Calculated properties

We ran DFT-r2SCAN on Si3Ge (P-4m2) with Ga on 0.694% of the Si sites (2.5×10²⁰ cm⁻³) (ordered alloy, periodic array of neutral dopants, site beside 2 Si and 2 Ge, at the undoped r2SCAN lattice, site symmetry mm2, no spin-orbit coupling) (remark: the same calculation in HSE06 missed its lab check; another form is close in energy, and other methods may prefer it) and found that its theoretical doping-induced change in the separation of the host-like conduction and valence band edges is -0.041 eV.
We ran TASK on r²SCAN+rVV10 geometries on 2H-WSe2:O (P63/mmc, [O] = 3.2×10²⁰ cm⁻³, 1% of Se sites) (non-SOC calculation, bulk layered phase, ordered array of charge-neutral dopants, undoped lattice constants from r2SCAN+rVV10) (remark: the same calculation in HSE06 missed its lab check) and found that its theoretical doping-induced change in the separation of the host-like conduction and valence band edges is -0.005 eV.
We ran TASK on r²SCAN geometries on beryllium-doped GaP (F-43m) with a dopant concentration of 3.9×10²⁰ atoms/cm³ (1.56% of the gallium replaced) (neutral dopants on a regular lattice, r2SCAN cell of the dopant-free crystal, SOC off) (remark: the same calculation in HSE06 missed its lab check) and found that its theoretical doping-induced change in the separation of the host-like conduction and valence band edges is -0.010 eV.
We ran TASK on r²SCAN geometries on InAlP2 (P-4m2) with 1.56% S substitution for P (3.4×10²⁰ cm⁻³) (atomically ordered alloy, neutral dopants on a regular lattice, r2SCAN cell of the dopant-free crystal, SOC off) (remark: the same calculation in HSE06 missed its lab check; the band edge that is followed isn't the host's outermost in this method) and found that its theoretical doping-induced change in the separation of the host-like conduction and valence band edges is -0.023 eV.
We ran LAK on r²SCAN geometries on diamond (Fd-3m) with Sb on 0.781% of the C sites (1.4×10²¹ cm⁻³) (periodic array of neutral dopants, at the undoped r2SCAN lattice, no spin-orbit coupling) (remark: the same calculation in HSE06 missed its lab check) and found that its theoretical doping-induced change in the separation of the host-like conduction and valence band edges is -0.201 eV.
We ran TASK on r²SCAN geometries on AlP (F-43m) with Ge on 1.56% of the Al sites (3.8×10²⁰ cm⁻³) (periodic array of neutral dopants, at the undoped r2SCAN lattice, no spin-orbit coupling) (remark: the same calculation in HSE06 missed its lab check; dopant states pin the Fermi level, so the carrier count is an estimate) and found that its theoretical doping-induced change in the separation of the host-like conduction and valence band edges is -0.011 eV.
When crystalline germanium (Fd-3m) with 6.8×10²⁰ cm⁻³ of sulfur impurities occupying 1.56% of the lattice sites (periodically doped with neutral impurities, r2SCAN cell parameters from before doping, excluding SOC, CB edge read at the L point) is calculated with DFT-r2SCAN (remark: not checked against measurements; the band edge that is followed isn't the host's outermost in this method; its carriers are neither clearly free nor bound), the theoretical doping-induced change in the separation of the host-like conduction and valence band edges is -0.009 eV.
When In:CdS in the wurtzite (P6₃mc) structure at [In] = 2.8×10²⁰ cm⁻³, i.e. 1.39% of the Cd sites (periodically arranged neutral impurities, cell dimensions from r2SCAN+rVV10 for the undoped crystal, no spin-orbit interaction) is calculated with DFT-r2SCAN (remark: the same calculation in HSE06 missed its lab check), the theoretical doping-induced change in the separation of the host-like conduction and valence band edges is -0.037 eV.
When C-substituted cubic BN (F-43m) ([C] = 2.7×10²¹ cm⁻³, 3.12% of N sites) (neutral dopants in a periodic supercell, lattice constants fixed at the undoped r2SCAN values, -43m site symmetry, without SOC) is calculated with HSE06 on r²SCAN geometries (remark: this method missed its lab check; another form is close in energy, and other methods may prefer it), the theoretical doping-induced change in the separation of the host-like conduction and valence band edges is -0.342 eV.
When Zn2SnO4 (P4122) with Ge on 3.12% of the Zn sites (7.7×10²⁰ cm⁻³) (periodic array of neutral dopants, site beside 6 O, at the undoped r2SCAN lattice, site symmetry 2, no spin-orbit coupling) is calculated with DFT-r2SCAN (remark: the same calculation in HSE06 missed its lab check; another form is close in energy, and other methods may prefer it), the theoretical doping-induced change in the separation of the host-like conduction and valence band edges is -0.136 eV.
When 2H-MoS2:Fe (P63/mmc, [Fe] = 7.7×10²⁰ cm⁻³, 4.17% of Mo sites) (bulk, neutral dopants in a periodic supercell, pristine r2SCAN+rVV10 lattice constants, C2v site symmetry, SOC neglected) is calculated with r²SCAN on r²SCAN+rVV10 geometries (remark: not checked against measurements; another form is close in energy, and other methods may prefer it; other states lie between the host-like edges), the theoretical doping-induced change in the separation of the host-like conduction and valence band edges is 0.005 eV.
When selenium-doped AlP (F-43m) with a dopant concentration of 3.8×10²⁰ atoms/cm³ (1.56% of the phosphorus replaced) (neutral dopants on a regular lattice, r2SCAN cell of the dopant-free crystal, SOC off) is calculated with TASK on r²SCAN geometries (remark: the same calculation in HSE06 missed its lab check), the theoretical doping-induced change in the separation of the host-like conduction and valence band edges is -0.023 eV.
When Sb-doped Si3Ge (P-4m2, 1.04% of Si sites substituted, 3.8×10²⁰ cm⁻³) (ordered alloy, neutral dopants (periodic supercell), site neighbored by 2 Si and 2 Ge, pristine r2SCAN lattice, site symmetry mm2, spin-orbit coupling excluded) is calculated with LAK on r²SCAN geometries (remark: the same calculation in HSE06 missed its lab check; another form is close in energy, and other methods may prefer it), the theoretical doping-induced change in the separation of the host-like conduction and valence band edges is -0.018 eV.
We ran DFT-r2SCAN on MgZnO2:H (space group Pmc2₁) with H substituting 3.12% of O, [H_O] = 1.3×10²¹ cm⁻³ (ordered alloy, periodic array of neutral dopants, site beside 2 Mg and 2 Zn, at the undoped r2SCAN lattice, site symmetry m, no spin-orbit coupling) (remark: the same calculation in HSE06 missed its lab check; another form is close in energy, and other methods may prefer it) and found that its theoretical doping-induced change in the separation of the host-like conduction and valence band edges is 0.228 eV.
We ran TASK on r²SCAN geometries on Se-substituted cubic BN (F-43m) ([Se] = 2.7×10²¹ cm⁻³, 3.12% of N sites) (neutral dopants on a regular lattice, r2SCAN cell of the dopant-free crystal, SOC off) (remark: the same calculation in HSE06 missed its lab check) and found that its theoretical doping-induced change in the separation of the host-like conduction and valence band edges is -0.444 eV.
When 2H-MoS2:Cl (P63/mmc, [Cl] = 5.8×10²⁰ cm⁻³, 1.56% of S sites) (bulk vdW solid, neutral dopant array, undoped-host lattice parameters from r2SCAN+rVV10, site point group m, SOC off) is calculated with TASK on r²SCAN+rVV10 geometries (remark: not checked against measurements; another form is close in energy, and other methods may prefer it; other states lie between the host-like edges; the band edge that is followed isn't the host's outermost in this method), the theoretical doping-induced change in the separation of the host-like conduction and valence band edges is 0.002 eV.